Computed values

At the harmonic transition-state theory on r2SCAN+rVV10//rev-vdW-DF2 level, the reaction cyclo[C(CH2CH)CHCHCHCH]* + O* → cyclo[C(CH2C)CHCHCHCH]* + OH* on Ir(100) (remark: the same calculation in rev-vdW-DF2 missed its lab check on barriers) shows a log10 of the backward rate constant in s⁻¹ (300 °C, per site at unit coverages) of 7.3.
According to LDA on r2SCAN+rVV10 geometries, the Mo/o-HfO₂/Mo stack in short circuit ((001)-oriented Pca2_1 film, (110)-oriented metal) (8 cation planes thick, bcc Mo strained to fit the film, abrupt single-domain model, polarization counted from cubic fluorite, with 1/2 O added and 1/2 H added for each outermost cation at its top interface, polarized toward the top interface) (remark: not checked against measurements; includes any change in the interface's reconstruction) has an energy change from the stoichiometric interface (relative to O2 and H2 at 0 K, uncorrected) of -5.20 eV per OH added.
At the r2SCAN on HSE06 geometries level, N on O's site next to Zr on Si's site in α-quartz SiO2 [P3221] (charge +2, spin 1/2, about C1 symmetry, nucleus: O with 2 Si at 1.58 to 1.64 Å, 2.75 Å from the atom with the most spin) shows a quadrupole coupling eQVzz/h of ¹⁷O of -5.09 MHz and a net spin on the atom (in its Voronoi cell) of 0.025 electrons.
According to HSE06 (partly with r2SCAN force constants) + T-matrix, Br on O's site in ZnInGaO4 [R3m] (ordered model, (1 Ga + 3 Zn)-coordinated O site, charge +1) (remark: not checked against measurements; the defect's scattering is probably a little low; a charged defect's resonance can depend on the cell's size; the real, disordered material conducts heat much less well) has a lowest resonant phonon-scattering frequency (sharp or broad, from the scattering phase shifts) of 2.1 THz.
According to DFT (r2SCAN), a Zn atom (bonded to 5 O; to 4 O without the defect; 2.45 Å from the defect) at interstitial H (charge -1; as a hydroxyl; nearest metals Zn at 2.5 Å, Ga at 2.5 Å, Zn at 2.5 Å, Ga at 2.7 Å and Zn at 3.0 Å) in amorphous phase of In-Ga-Zn-O with 1:3:6 cation stoichiometry (remark: such values missed their lab check; a learned potential made the glass; metals trap two of the electrons, and in HSE06 such forms are almost never as stable as charge +1; includes a lasting rearrangement of the glass) has a quadrupole coupling C_Q of ⁶⁷Zn of 21.5 MHz and a field-gradient asymmetry η of 0.87.
At the DFT (r2SCAN) level, a pair made of H in an interstitial position and a Hf substitutional on Al (Hᵢ–Hf_Al) in rhombohedral LaAlO₃ (in the q = 0 charge state) (remark: such values missed their lab check) shows an initial-state O 1s binding-energy shift from the perfect crystal (mean over 2 atoms 1.8 Å from the defect's centre) of -0.11 eV, an initial-state O 1s binding-energy shift from the perfect crystal (one atom 2.2 Å from the defect's centre) of 0.40 eV, an initial-state O 1s binding-energy shift from the perfect crystal (one atom 2.3 Å from the defect's centre) of 0.39 eV, an initial-state O 1s binding-energy shift from the perfect crystal (mean over 2 atoms 2.9 Å from the defect's centre) of 0.01 eV, an initial-state O 1s binding-energy shift from the perfect crystal (mean over 2 atoms 3.2 Å from the defect's centre) of -0.01 eV and an initial-state O 1s binding-energy shift from the perfect crystal (mean over 2 atoms 3.5 Å from the defect's centre) of -0.01 eV.
At the r2SCAN+rVV10 level, the band of the antisymmetric Hf-N stretch of N bonded to two C and Hf (mixed with the rock of CH3 bonded to N; symmetric N-C stretch of CH3 bonded to N; 2 modes per cell) at the reacting site after the step Ge-H* + Hf(NMe2)4 → Ge-Hf(NMe2)3* + HNMe2 on Ge(111), with one H on each top Ge atom (1.2 nm² cell) (remark: the product may have lower forms) shows a harmonic wavenumber (intensity-weighted mean) of 543 cm-1 and a harmonic wavenumber with D in place of H of 482 cm-1.
According to LAK with a full core hole on r2SCAN geometries, an O atom (neighbours In at 2.10 Å (which has 6 O), Zn at 2.11 Å (4 O), In at 2.13 Å (6 O), In at 2.15 Å (5 O)) in amorphous In-Ga-Zn oxide (In:Ga:Zn = 2:1:1) (defect-free, quenched sample 7, 1 eV broadening, energy scale calibrated to ZnO's measured peak) (remark: not checked against measurements; a learned potential made the glass) has a peak cross-section of the O K-edge absorption (1st of 2 peaks) of 0.83 Mb and a peak cross-section of the O K-edge absorption (2nd of 2 peaks) of 0.87 Mb.
According to LAK on r2SCAN geometries, a Ga atom (bonded to 5 O; 2.42 Å from the defect) at interstitial H (charge -1; as a hydroxyl; nearest metals Ga at 2.2 Å, Ga at 2.4 Å, In at 2.7 Å, In at 3.0 Å and Ga at 3.2 Å) in amorphous InGaO_x (In/Ga = 1/5) (remark: such values missed their lab check; a learned potential made the glass; metals trap two of the electrons, and in HSE06 such forms are almost never as stable as charge +1; includes a lasting rearrangement of the glass; the sign means little, as η is near 1) has a quadrupole coupling C_Q of ⁷¹Ga of 20.1 MHz.
At the harmonic transition-state theory on r2SCAN+rVV10//rev-vdW-DF2 level, the elementary reaction ZrCl₄(ads) + AlH₂(ads) → AlH₂Cl(ads) + ZrCl₃(ads) on the Al-terminated (110) surface of ZrAl₃ (D0_23) (remark: the same calculation in rev-vdW-DF2 missed its lab check on barriers) shows a log10 of the forward rate constant in s⁻¹ (200 °C, per site at unit coverages) of 7.3, a log10 of the forward rate constant in s⁻¹ (300 °C, per site at unit coverages) of 8.2, a log10 of the forward rate constant in s⁻¹ (400 °C, per site at unit coverages) of 8.9 and a log10 of the backward rate constant in s⁻¹ (300 °C, per site at unit coverages) of 11.0.
At the RPBE on rescaled rev-vdW-DF2 geometries level, Sb_Mo in Mo(111) (site depth 0.7 Å) (Sb moves off-site on relaxation) (remark: the same calculation in rev-vdW-DF2 missed its lab check on pure metals) shows a substitution energy (Sb taken from gaseous SbH3 minus 3/2 H2, Mo returned to solid Mo) of -1.64 eV and a segregation energy (from the like site 5.2 Å deep, negative if this site is favored) of -1.83 eV.
At the DD-RSH-CAM level, a Mg substitutional on Sb (Mg_Sb) in stibnite Sb₂S₃ (4c site, 6-fold coordinated by sulfur, average site–S distance 2.84 Å) shows a distance from the Mg atom to its nearest neighbour, S (charge +1) of 2.47 Å, a displacement of the Mg atom from the lattice site (charge +1) of 0.81 Å, a distance from the Mg atom to its nearest neighbour, S (charge -1) of 2.47 Å and a displacement of the Mg atom from the lattice site (charge -1) of 0.34 Å.
According to DFT (r2SCAN), interstitial He in Ti [P63/mmc] (another low site, He next to 4 Ti, 1.65 Å from the nearest ideal Ti site) (remark: not checked against measurements) has a relative energy (above r2SCAN's most stable site, which has He next to 3 Ti; without zero-point energy) of 0.20 eV.
At the HSE06 at r2SCAN's lattice level, W on Hf's site next to interstitial H in HfZrO4 [Pc] (polar orthorhombic phase, Hf and Zr in alternate (001) planes, charge +1, C1 symmetry, local vibrational mode: the 2nd highest of 3, a bend or wag of H across its bond to O) shows a harmonic wavenumber of 1017 cm-1.
At the HSE06 on r2SCAN geometries level, a Zn atom (bonded to 4 O; 2.95 Å from the defect) at interstitial H (charge -1; as a hydroxyl; nearest metals Ga at 2.3 Å, Ga at 2.3 Å, Zn at 3.0 Å, Ga at 3.0 Å and Ga at 3.1 Å) in amorphous GaZnO_x (Ga/Zn = 5/1) (remark: such values missed their lab check; a learned potential made the glass; the structure isn't a minimum in HSE06; metals trap two of the electrons) shows a quadrupole coupling C_Q of ⁶⁷Zn of 23.6 MHz.
At the PBEsol ΔSCF on r2SCAN+rVV10 geometries level, a Cl atom (bonded to Ga of the surface) of reacted SiH2Cl2 (split into SiH2 (on O) and 2 × Cl (on Ga)) on bare (010) face of beta-Ga₂O₃ (surface concentration Γ = 0.73 nm⁻²) (remark: its lab check passed, but had no case like this; the surface is metastable, as it has a lower form; other products may be lower) shows a core-level Cl 2p3/2 binding energy (from the vacuum level of the adsorbate-free surface, calibrated to one measured line) of 204.49 eV.